First-principles data

Crystal	Space group	Functional	Remark	Result
KO₄PaV	Imma	r2SCAN+U	-	electron effective mass for density of states calculations 16 m₀; effective DOS Nc (T = 300 K) 1.5e+21 cm^-3; spacing of the two lowest conduction bands in the spin channel of the CBM 0.09 eV; hole mass 32 m₀; m*_DOS,h 21 m₀; effective density of states in the valence band at room temperature 2.3e+21 cm^-3
BaGeNi	P2₁3	DFT (r2SCAN)	-	interband contribution to ε2 at 0.5 eV 25; interband contribution to ε2 at 0.75 eV 29; interband contribution to ε2 at 1 eV 29; interband contribution to ε2 at 1.25 eV 22; interband contribution to ε2 at 1.5 eV 15; interband contribution to ε2 at 2 eV 23
Au₂CuPt₃	P3̄m1	DFT (r2SCAN)	-	ΔHf -0.05 eV/atom
O₁₄P₄V₃	P1̄	r2SCAN+U+rVV10	-	average partial charge on vanadium by Bader partitioning 1.89 e; average partial charge on phosphorus by Bader partitioning 3.89 e; average partial charge on oxygen by Bader partitioning -1.52 e
Al₂Zn₁₅Zr₂	R3̄m	DFT (r2SCAN)	-	mean atoms-in-molecules (AIM) basin volume for Zr 16.8 Å³; mean atoms-in-molecules (AIM) basin volume for Zn 14.8 Å³; mean atoms-in-molecules (AIM) basin volume for Al 14.0 Å³
S₄Sc₃Zr	P2/c	DFT (r2SCAN)	-	shortest Sc–S bond length 2.54 Å; shortest Zr–S bond length 2.58 Å
Ca₄N₈Pu₃Ru	R3̄m	DFT (r2SCAN)	-	plutonium 6d occupation number per atom 1.7; EF-referenced center of mass of the occupied Pu 6d partial DOS -3.32 eV; plutonium 5f occupation number per atom 4.9; EF-referenced center of mass of the occupied Pu 5f partial DOS -1.26 eV; ruthenium 4d occupation number per atom 6.6; EF-referenced center of mass of the occupied Ru 4d partial DOS -2.37 eV
C₁₆H₁₀Br₂F₄N₂	P1̄	r2SCAN+rVV10	-	atomic volume 11.4 Å³ per atom
O₆PaPuRb₂	P4/mmm	DFT (r2SCAN)	-	net magnetization 0.00 μ_B/atom
AuCo₂La₆	Immm	DFT (r2SCAN)	-	D(EF) 0.83 per eV per atom
Cu₅Si	Amm2	DFT (r2SCAN)	metallic, and in good metals electrons carry most of the heat	K/μ 3.43; longitudinal elastic wave velocity (vl) 5.22 km s⁻¹; transverse wave speed cT 2.39 km s⁻¹; mean sound velocity vm 2.69 km s⁻¹; θD 354 K; minimum lattice contribution to the thermal conductivity 1.1 W/m-K
ScZr2Ga6	P6/mmm	DFT (r2SCAN)	-	D(EF) 0.34 per eV per atom